Computed values

gaseous CdCl2⁻, doublet, anion of: cadmium dichloride | ωB97X-D3(BJ) | central atom–ligand distance d(Cd–Cl): 2.482 angstrom | angle subtended at Cd by two Cl atoms: 118 °